With AM05+SOC, we obtain for L21 AlRu₂Nb an enthalpy of formation of -0.63 eV/atom. Calculations on InSb₃STe₅ (Cm, #8) with r2SCAN+D3(BJ) yield an enthalpy of formation of -0.23 eV/atom. Calculations on Ca2Rh (I4/mcm) with PET-OMat-S (machine-learned potential) yield an enthalpy of formation of -0.34 eV/atom. With r2SCAN, we obtain for V₄CP₂N (P3̄m1, #164) an enthalpy of formation of -0.90 eV/atom. With MS-PBEl, we obtain for Sr₃Ba₃B₂P₂O₆ (P6̄m2, #187) an enthalpy of formation of -2.30 eV/atom. Calculations on Ag6TaNbS8 (P-4m2) with PBEsol yield an enthalpy of formation of -0.49 eV/atom. Calculations on GaZn₂AgBa (Imm2, #44) with MACE-MPA-0 (machine-learned potential) yield an enthalpy of formation of -0.26 eV/atom. With PET-OMat-S (machine-learned potential), we obtain for Ag₂IrTi (P4/mmm, #123) an enthalpy of formation of -0.07 eV/atom. With MACE-MPA-0 (machine-learned potential), we obtain for Sn₂Au₂Sr (I4/mmm, #139) an enthalpy of formation of -0.53 eV/atom. With r2SCAN, we obtain for Sn6SiGe3 (R3m) an enthalpy of formation of 0.07 eV/atom. With SG4, we obtain for ZnCu₃Sc₂ (P3̄m1, #164) an enthalpy of formation of -0.22 eV/atom. With PBEsol, we obtain for CuScS₂ (P4̄2₁m, #113) an enthalpy of formation of -1.33 eV/atom. With HSE06+D3(BJ), we obtain for ZrHfSe₂Te₂ (Pm, #6) an enthalpy of formation of -1.27 eV/atom. With r2SCAN, we obtain for Al₂RuZr (Cmcm, #63) an enthalpy of formation of -0.59 eV/atom. Calculations on Sr₂SI₂ (P3̄m1, #164) with RPA@r2SCAN yield an enthalpy of formation of -2.26 eV/atom. Calculations on Al₄CuTi (Cmmm, #65) with HSE06 yield an enthalpy of formation of -0.04 eV/atom. With rSCAN, we obtain for BiAlZnTe (R3m, #160) (remark: doubtful: it includes the strain energy of another functional's geometry) an enthalpy of formation of -0.27 eV/atom. Calculations on Sn₄CGe₃ (Amm2, #38) with PET-OMAD-S (machine-learned potential) yield an enthalpy of formation of 0.48 eV/atom. Calculations on Mo6BGe2 (P-31m) with HSE06 yield an enthalpy of formation of 0.26 eV/atom. With MS-B86bl, we obtain for ordered InSe₀.₂₅S₀.₇₅ (Pm, #6) (remark: doubtful: it includes the strain energy of another functional's geometry) an enthalpy of formation of -0.47 eV/atom. With OFR2, we obtain for Cd3Hg3SeTe5 (Pmm2) (remark: doubtful: it includes the strain energy of another functional's geometry) an enthalpy of formation of -0.33 eV/atom. With PET-OMat-S (machine-learned potential), we obtain for Ni2Au (I4/mmm) an enthalpy of formation of 0.10 eV/atom. With HSE06, we obtain for MgSc₂Ba (Fm3̄m, #225) an enthalpy of formation of 0.39 eV/atom. With PET-OMat-S (machine-learned potential), we obtain for InSn₂Au₃ (P6̄m2, #187) an enthalpy of formation of 0.01 eV/atom.